DFT results

HSE06 predicts that cubic Cs2LiBiO3 (P213) has a net moment of 0.00 μB per atom.
r2SCAN+rVV10 gives zinc-blende RuC a net moment of 0.00 μB per atom.
r²SCAN predicts that CoRuP2 (Pmn21) has a net moment of 0.00 μB per atom.
r²SCAN predicts that tetragonal YBiV2O8 (I-4) has a net moment of 0.00 μB per atom.
r²SCAN gives Mg2SnGeN4 (I-4) a net moment of 0.00 μB per atom.
HSE06 gives triclinic Cu2Ti3Nb2O12 (P-1) a net moment of 0.00 μB per atom.
optB86b-vdW gives monoclinic SnC2NH8I3 (Pm) a net moment of 0.00 μB per atom.
r²SCAN gives CuPN2 (R-3m) a net moment of 0.00 μB per atom.
PBEsol predicts that Cu37Ga9Si6 (R3m) has a net moment of 0.00 μB per atom.
r²SCAN gives tetragonal FeCoNi2 (P4/mmm) a net moment of 1.50 μB per atom.
r2SCAN+rVV10 predicts that monoclinic SiS2 (P21/c) has a net moment of 0.00 μB per atom.
r²SCAN gives tetragonal K14Cu30Au15 (P4/mmm) a net moment of 0.00 μB per atom.
r²SCAN gives TaWNi2B2 (P21/m) a net moment of 0.00 μB per atom.
HSE06 gives tetragonal Ga2AlAs3 (I-4m2) a net moment of 0.00 μB per atom.
r2SCAN+U predicts that triclinic Ti4O7 (P1) has a net moment of 0.00 μB per atom.
r²SCAN predicts that Zr4O5N (P-42m) has a net moment of 0.00 μB per atom.
r2SCAN+rVV10 predicts that orthorhombic Ba3PdO4 (Pnma) has a net moment of 0.00 μB per atom.
r²SCAN predicts that LiMgScTeSe2 (R3m) has a net moment of 0.00 μB per atom.
r2SCAN+rVV10 predicts that tetragonal MgSiN2 (P41212) has a net moment of 0.00 μB per atom.
r²SCAN predicts that rhombohedral Sn2SbTe2 (R3m) has a net moment of 0.00 μB per atom.
r2SCAN+D4 predicts that tetragonal TmOI (P4/nmm) (remark: 4f moments left out) has a net moment of 0.00 μB per atom.
r²SCAN predicts that tetragonal Sc13Ni4Ga3 (P42/nmc) has a net moment of 0.00 μB per atom.
r²SCAN predicts that orthorhombic CsTi4Ge2Si2Te4 (C222) has a net moment of 0.00 μB per atom.
r2SCAN+U gives orthorhombic TiNbO4 (P21212) (remark: the magnetic order is undecided) a net moment of 0.00 μB per atom.